At the TASK level, Al3NiPd2Zr3 (space group #189) (ε_[11-20] = +1%, uniaxial) shows a calculated energy band gap of 0.00 eV.

According to DFT (PBEsol), AsGe2Mg2P3 (space group #5) has a calculated energy band gap of 1.25 eV.

At the HSE06+D3(BJ) level, C24H22N2O4 (space group #2) shows a calculated energy band gap of 2.52 eV.

At the rVV10 level, C7H10O5 (space group #1) shows a calculated energy band gap of 4.51 eV.